First-principles data

* rhombohedral RbFeF₆ (space group #166): r2SCAN meta-GGA orientationally averaged effective hole mass (harmonic average) 4.259 mₑ, maximum site-projected spin moment 2.407 μB
* monoclinic Rb₄RuO₄ (space group #12): HSE06 hybrid DFT (remark: doubtful) orientationally averaged effective hole mass (harmonic average) 5.354 mₑ